DFT results

Within PBEsol on r²SCAN+rVV10 geometries, an unsupported slab model of β-Ga2O3(001) built from 6 cation layers of the C2/m crystal (indices based on a 12.2 × 3.0 × 5.8 Å unit cell, -2% in-plane biaxial strain, no adsorbates) (remark: not checked against measurements) is found to have a γ_surf (mean of both faces, relative to the equally strained crystal) of 1.41 J m⁻² and an energy relative to the bulk β (C2/m) phase without strain of 288.2 meV per cation.